amorphous InGaZnO4 cooled from the melt at 270 K/ps, Ga atom (bonded to 4 O; 3.29 Å from the defect) at an O vacancy holding one H (charge +1; as H on metal; the missing O was bonded to 2 In and 1 Zn; nearest metals Zn at 1.9 Å, In at 2.1 Å, In at 2.3 Å, Ga at 3.2 Å and Ga at 3.3 Å) by LAK on r²SCAN geometries (remark: such values missed their lab check; a learned potential made the glass) => ⁷¹Ga quadrupolar coupling constant C_Q 17.9 MHz